compound; symmetry; system; method; remark; result
CaBaSi; P63mc, #186; -; r2SCAN+rVV10; -; "crystal density 3.49 g/cm3; signed distance to the hull of all other phases (positive above) 113 meV per atom; cohesive energy E_c 3.52 eV atom⁻¹"
Sn2CaTe3; P-3m1, #164; temperature: 300, doping: 20; DFT (r2SCAN); -; "electron m*_cond at n = 10²⁰ cm⁻³ and 300 K 0.41 m₀; N_v*K* for electrons (n = 10²⁰ cm⁻³, T = 300 K) 2.9; doping-optimized n-type power factor at room temperature for a 10 fs scattering time 16.9 μW/(cm K²); peak thermoelectric power factor (PF) for electrons along the most favorable axis at room temperature with a constant relaxation time of 10 fs 30.2 μW/(cm K²); n-type PF_best/PF_worst at room temperature and the optimal doping for the best axis 1.0; inertial (conductivity) effective mass at room temperature with 10²⁰ holes/cm³ 0.30 m₀"
Al5CuTe8; C2, #5; -; hybrid DFT (HSE06); -; "calculated direct band gap 1.64 eV; calculated band-gap energy (incl. SOC) 1.46 eV"
ZrSr6O8; Fm-3m, #225; -; DFT (r2SCAN); -; "crystal density 4.74 g/cm3; signed distance to the hull of all other phases (positive above) 19 meV per atom; cohesive energy E_c 5.77 eV atom⁻¹"
Y5Ni2; C2/c; -; DFT (r2SCAN); -; "shear modulus of elasticity 18 GPa; Young's modulus (Y) 48 GPa"
Bi2OS2; P4/nmm, #129; -; r2SCAN+D4; -; formation energy per atom -0.8 eV atom⁻¹
SrAl2Te4; I422; -; DFT (r2SCAN); -; calculated energy gap 1.9 eV
SnKBr3; Pnma, #62; -; hybrid DFT (HSE06); without LO-TO splitting; maximum zone-center phonon frequency (no LO-TO splitting) 142 cm⁻¹